SevenNet-l3i5+D3(BJ) (machine-learned potential) run on Sc2SnSi3O11 (P1) finished: min. optical phonon freq. at Γ (imag. as negative) = 58.49 cm-1
r²SCAN run on MgS (R3m) finished: computed direct gap Eg,dir = 4.152 eV
HSE run on BaSrPtCl (P21/m) finished: Debye temperature from elastic constants = 153.9 K
r²SCAN run on BaCaSnBi (Pmmm) (remark: doubtful: the cell and its end members may not have kept one structure) finished: enthalpy of mixing ΔH_mix from the P4/mmm end members Ca2SnBi and Ba2SnBi = 62.27 meV/atom